Computed values

A15 V3Si (space group Pm-3n) by r2SCAN meta-GGA -> ΔE$_f$ -0.51 eV per atom [observed: formation enthalpy -36 kcal/mol (298 K)]
PdS2Cl6 (space group P-1) by rev-vdW-DF2 -> ΔE$_f$ -0.43 eV per atom
OsNiBaO$_6$ (space group P312, trigonal) by r2SCAN meta-GGA -> ΔE$_f$ -1.59 eV per atom
Cu$_2$Sr (space group P6/mmm, hexagonal) by optB86b-vdW -> ΔE$_f$ -0.10 eV per atom
SiTeS (space group P2$_1$/c, monoclinic) by r2SCAN+D4 -> ΔE$_f$ -0.41 eV per atom
AuSn5As4 (space group I4/mmm) by r2SCAN meta-GGA -> ΔE$_f$ -0.05 eV per atom
TaGa$_3$Ca$_3$Si$_2$O$_{14}$ (space group P321, trigonal) by r2SCANh -> ΔE$_f$ -2.93 eV per atom
TaSe$_5$ (space group Cmcm, orthorhombic) by rev-vdW-DF2 -> ΔE$_f$ -0.39 eV per atom
AlGa$_3$Sr$_3$ (space group C2/m, monoclinic) by r2SCAN+rVV10 -> ΔE$_f$ -0.47 eV per atom
AuCa$_2$N (space group Cmcm, orthorhombic) by r2SCAN meta-GGA -> ΔE$_f$ -0.93 eV per atom
PtNi$_3$Si$_4$ (space group P2$_1$/m, monoclinic) by r2SCAN meta-GGA -> ΔE$_f$ -0.53 eV per atom
perovskite GaHoO$_3$ by r2SCAN meta-GGA -> ΔE$_f$ -3.04 eV per atom
Mg3V2O8 (space group Cmce) by r2SCAN+U+rVV10 -> ΔE$_f$ -2.76 eV per atom
LaPd3In6 (space group Pmmn) by r2SCAN meta-GGA -> ΔE$_f$ -0.63 eV per atom
LaMg2Bi2 (space group P-3m1) by r2SCAN meta-GGA -> ΔE$_f$ -0.65 eV per atom
Pb$_2$Sb$_2$Te$_5$ (space group P$\bar{3}$m1, trigonal) by HSE06+D3 -> ΔE$_f$ -0.25 eV per atom